{"compound": "CuSn8Sb", "space_group": "C222", "method": "GGA-PBE", "formation enthalpy [eV atom⁻¹]": 0.09}
{"compound": "ordered AlP0.75As0.25", "space_group": "Cm, no. 8", "system": "under biaxial strain of +3.6% in the (001) plane", "method": "GGA-PBE", "volume [A^3/atom]": 22.4}
{"compound": "F1 In1 O1", "space_group": "Fddd, no. 70", "system": "under biaxial strain of +1.5% in the (010) plane", "method": "GGA-PBE", "strain energy Es [meV atom⁻¹]": 2.281, "mean in-plane normal stress in the tension-positive convention [GPa]": 2.714}
{"compound": "Ga1 In4 N6 Y1", "space_group": "Cm, no. 8", "method": "GGA-PBEsol", "effective mass of electrons [m_0]": 0.11}
{"compound": "ordered Zr0.75Ti0.25N", "space_group": "P4/mmm, no. 123", "system": "under biaxial strain of +0.75% in the (001) plane", "method": "GGA-PBE", "density of states within about 0.2 eV of the Fermi energy [states/eV per atom]": 0.384, "strain energy Es [meV atom⁻¹]": 2.282, "mean in-plane normal stress in the tension-positive convention [GPa]": 4.048}
{"compound": "Ge1 Mg2 O6 Si1", "space_group": "R3, no. 146", "method": "GLLB-SC", "calculated Eg (direct) [eV]": 8.065}
{"compound": "Al5 Cu1 Pt1", "space_group": "Cm, no. 8", "method": "SevenNet-l3i5 (machine-learned potential)", "modulus of rigidity (Hill average) [GPa]": 30.73, "modulus of elasticity (Hill average) [GPa]": 84.53, "Poisson's ratio (Hill)": 0.375, "polycrystalline longitudinal sound velocity [km/s]": 5.021, "aggregate shear-wave velocity VS [km/s]": 2.243, "Debye temperature from elastic constants [K]": 303.6}
{"compound": "Al2 As1 Ga2 N3", "space_group": "Pm, no. 6", "system": "uniaxial [100] strain of -2%", "method": "GGA-PBEsol", "density of states within about 0.2 eV of the Fermi energy [states/eV per atom]": 0.041, "strain energy Es [meV atom⁻¹]": 3.717, "uniaxial tensile stress (negative in compression) [GPa]": -4.483}
{"compound": "Cu2 Fe1 Se4 Sn1", "space_group": "Fmm2, no. 42", "method": "GGA-PBE", "a-axis length [Å]": 8.148, "lattice parameter b [Å]": 8.156, "lattice constant c [Å]": 11.35, "density [g/cm3]": 5.438, "mean nearest-neighbour (NN) spacing [Å]": 2.449, "shortest Se–neighbor distance in the first coordination shell [Å]": 2.411, "measured": "Cu2 Fe1 Se4 Sn1 (tetragonal, I-42m): density 5.63 g/cm³ (X-ray density)"}
{"compound": "Hf3TiAl2C2", "space_group": "P-6m2", "method": "r²SCAN", "density [g/cm3]": 8.650, "mean nearest-neighbour (NN) spacing [Å]": 2.398, "a-axis length [Å]": 3.215, "lattice constant c [Å]": 28.36}
{"compound": "Nb1 O5 Ta1", "space_group": "P21/m, no. 11", "method": "GGA-PBE", "mh* (harmonic average over directions) [m_0]": 2.083}
{"compound": "ordered In0.75Ga0.25N", "space_group": "Cm, no. 8", "method": "GGA-PBEsol", "remark": "doubtful: the gap is so narrow that the bands may be crossed or inverted", "calculated Eg (direct) [eV]": 0.114}